## Sc5InN6 (C2/m, No. 12)
DFT (PBEsol) results
computed band gap: 0.61 eV

## K5Sr2As3 (I4/mmm)
HSE06@PBE results
computed band gap: 0.75 eV

## BaSrScNbO6 (P4/nmm, No. 129)
HSE06 hybrid DFT results
computed band gap: 1.92 eV

## Pb2Zn3P2O2 (I4/mmm)
DFT-LDA results
computed band gap: 0.00 eV

## AlBN2 (Aem2, No. 39)
PBE0@PBE results
computed band gap: 4.17 eV

## TiSn2S2Se4 (P3m1), +2% uniaxial strain along [11-20], other dimensions held
HSEsol results
remark: doubtful: the step to a band edge, which was taken from another method's bands, may not hold here
computed band gap: 0.53 eV

## C15 NbCr2 (Fd-3m, No. 227), +2% biaxial strain parallel to (111), zero out-of-plane strain
DFT (PBEsol) results
computed band gap: 0.00 eV

## ordered ZnSe0.5Te0.5 (P3m1, No. 156), under biaxial strain of +0.75% in the (11-20) plane
HSE06@PBE results
computed band gap: 1.13 eV
lab value: unstrained ZnSe0.5Te0.5 (alloy, F-43m): band gap 2.3 eV

## SnSi5 (I-4m2, No. 119)
HSE06@PBE results
computed band gap: 0.82 eV

## Ti3SiO8 (C2/m, No. 12), +2% biaxial strain parallel to (001), zero out-of-plane strain
HSEsol results
computed band gap: 2.83 eV

## Zr2CuSe4 (Fd-3m), +1% biaxial strain in the (110) plane
GFN1-xTB (tight binding) results
computed band gap: 0.00 eV

## zinc-blende CdTe (F-43m, No. 216), under biaxial strain of +2% in the (111) plane
GW (G₀W₀@PBE) results
computed band gap: 1.21 eV
lab value: unstrained CdTe (zincblende, F-43m): band gap 1.49 eV (298 K, direct)